First-principles data

Formula, Case, Method, Remark, Result
amorphous SiO2 with 4.1 OH per nm², "reaction [C5H15N2Si]* + Ru(tmm)(CO)3 → [C5H15N2Si]Ru(tmm)(CO)2* + CO (Ru(tmm)(CO)3 = tricarbonyl(trimethylenemethane)ruthenium) at a full inhibitor layer of tris(dimethylamino)(methyl)silane (bound by SiMe(NMe2)3 + H* → SiC5H15N2* + C2H7N; 1.4 per nm²), 1.45 nm² cell", HSE06-D3(BJ)//r2SCAN+rVV10, not checked against measurements; one patch of a glass that a learned potential made; the slab has a lower form, "reaction energy to the adsorbed products, relative to the separated reactants 0.61 eV; ΔE_rxn (separated reactants → separated products) 0.85 eV"
beta-Ga2O3, "oxygen divacancy (V(O)–V(O)), minimum-energy configuration at every charge state", DD-r2SCAN, not checked against measurements, "relaxation volume ΔV_rel of the 0 charge state -5.2 Å³; formation energy sensitivity to equibiaxial tensile strain in the (001) plane for the defect with charge 0, ∂E_form/∂ε 186 meV/%; dE_f/dε (uniaxial stress ∥ [100], tensile ε > 0, q = 0) -82 meV/%"
clean TiN(100) slab, "F atom (in C2F3O2; bonded to C; one of 3 alike) of reacted CF3COOH (split into C2F3O2 (on Ti) and H (on N)), adsorbed at a surface density of 0.86 × 10¹⁴ per cm²", PBEsol ΔSCF on r2SCAN+rVV10 geometries, "not checked against measurements; other products may be lower; the hole is probably overscreened in this small cell; a charge-transfer final state, so the main line may lie higher", F 1s binding energy shift relative to F bonded to C in gas-phase CF3COOH (work function of the adsorbate-free surface added) -2.70 eV
"(NH2 + H)/Si(100)-(2×1) (one pair per dimer, all NH2 on one side of the row)", "O atom (in CO; bonded to C; accepting an H bond from N) of reacted CO (turned into CH2NO (with NH2 from the slab, on Si)), adsorbed at a surface density of 0.85 × 10¹⁴ per cm²", PBEsol ΔSCF on r2SCAN+rVV10 geometries, "other products may be lower; less sure, as electrons probably drifted into a level that the hole pulls down", O 1s XPS peak position on a binding-energy scale zeroed at the adsorbate-free surface's vacuum level and calibrated with one measured line 535.03 eV
gas-phase dissociative ionization e⁻ + SiH2(NHtBu)2 → SiH2(NHtBu) + NHtBu⁺ (rearranged) + 2 e⁻, -, PBE0-D3(BJ)//ωB97X-D3(BJ), not checked against measurements, thermodynamic threshold energy at 0 K 9.02 eV
"atomic F adsorbed on hydroxylated monoclinic HfO2(-111), with 2.3 terminal OH, 2.3 bridging OH and 2.3 H2O per nm²", adsorbate surface density 0.76 × 10¹⁸ m⁻², rev-vdW-DF2//r2SCAN+rVV10, not checked against measurements, "Ead (negative values indicate attraction to the surface) -2.87 eV; adsorption energy E_ads, with ½ E(F2) as the adsorbate reference -1.69 eV"
cleavage of the Al(OH)2–F bond in gas-phase AlF(OH)2, -, PBE0-D3(BJ)//ωB97X-D3(BJ), not checked against measurements, dissociation energy at 0 K 6.47 eV
amorphous InGaZnO4 of low density (5.24 g/cm³), "Ga atom (neighbours O at 1.84, 1.86 and 1.96 Å; H at 1.57 Å; nearest metal In at 2.76 Å; 1.57 Å from the defect) at interstitial H (charge -1; as H on metal; nearest metals Ga at 1.6 Å, Ga at 2.5 Å, In at 2.7 Å, Ga at 3.2 Å and Ga at 3.8 Å)", r²SCAN, such values missed their lab check; a learned potential made the glass; usually not the lowest form at this charge, ⁷¹Ga QCC (C_Q) 25.8 MHz; asymmetry parameter η of the electric field gradient tensor 0.33